Calculated properties

| formula | space group | case | theory | result |
|---|---|---|---|---|
| HgZn3Te2S2 | Cm | - | PET-OMAD-S (machine-learned potential) | E$_f$ -0.4 eV per atom |
| V$_2$LaBaO$_5$ | P4/mmm | - | r2SCAN+D3(BJ)-ATM | net magnetic moment μ 0.5 μB/atom |
| titanium orthosilicate | I-4 | ε$_{biax}$ = -1% in the (001) plane | hybrid DFT (HSE06) | calculated band gap 5.9 eV |
| PbPd$_5$ | R32 | - | PET-OMat-S (machine-learned potential) | single-crystal elastic constant C44 24.82 GPa; ν$_H$ 0.399; longitudinal wave velocity of the polycrystalline aggregate 3.772 km s⁻¹; transverse sound velocity v$_t$ of the polycrystalline aggregate 1.546 km s⁻¹; θ$_D$ from the mean sound velocity 204.0 K |
| GeSi5 | Imm2 | +1% uniaxial strain along [001] | DFT (r2SCAN) | strain energy 0.834 meV per atom; axial stress under uniaxial loading (tensile positive) 1.338 GPa |
| ordered Zn$_{0.25}$Hg$_{0.75}$Se$_{0.5}$Te$_{0.5}$ | Cmm2 | - | hybrid DFT (HSE06) | E$_f$ -0.4 eV per atom |
| Pt$_2$NiAl | P4/mmm | - | DFT (LDA) | net magnetic moment μ 0.0 μB/atom |
| Na$_2$KH$_2$F | Amm2 | - | r2SCAN+D4 | directional harmonic mean hole mass ⟨1/m$_h$*⟩⁻¹ 1.677 m0; maximum zone-centre phonon frequency ω$_{max}$ of the modelled cell 930.1 1/cm; K$_3$H$_2$F–Na$_3$H$_2$F mixing energy (I4/mmm endmembers as reference) 46.03 meV per atom |